Ca8SnN2 [Immm]; r2SCAN+rVV10; bulk layer spacing d 5.93 angstrom; minimum interlayer atom–atom distance 4.01 angstrom
CoMnTe2 [P-4m2]; r2SCAN+rVV10; bulk layer spacing d 6.28 angstrom; minimum interlayer atom–atom distance 3.98 angstrom
USe2O7 [P-1]; r2SCAN+rVV10; bulk layer spacing d 5.32 angstrom; minimum interlayer atom–atom distance 2.90 angstrom
YPSe2S2 [P-1]; r2SCAN+rVV10; bulk layer spacing d 6.83 angstrom; minimum interlayer atom–atom distance 3.62 angstrom
C5H6AgN3O3 [P1]; r2SCAN+rVV10; bulk layer spacing d 6.83 angstrom; minimum interlayer atom–atom distance 2.00 angstrom
NiHfTe [Cmcm]; r2SCAN+rVV10; bulk layer spacing d 9.53 angstrom; minimum interlayer atom–atom distance 4.12 angstrom
Ca3Ir [Cmcm]; r2SCAN+rVV10; bulk layer spacing d 6.07 angstrom; minimum interlayer atom–atom distance 3.87 angstrom
FePdSe4 [C2/m]; r2SCAN+rVV10; bulk layer spacing d 5.12 angstrom; minimum interlayer atom–atom distance 3.21 angstrom
YSe3 [Cmcm]; r2SCAN+rVV10; bulk layer spacing d 12.16 angstrom; minimum interlayer atom–atom distance 4.03 angstrom
BaSr3Pd [I4mm]; r2SCAN+rVV10; bulk layer spacing d 6.27 angstrom; minimum interlayer atom–atom distance 4.33 angstrom
Na2LiFeN2 [Ibam]; r2SCAN+rVV10; bulk layer spacing d 8.21 angstrom; minimum interlayer atom–atom distance 4.25 angstrom
Ni(C2H8N2)(C2O4) [C2/m]; r2SCAN+rVV10; bulk layer spacing d 4.12 angstrom; minimum interlayer atom–atom distance 2.27 angstrom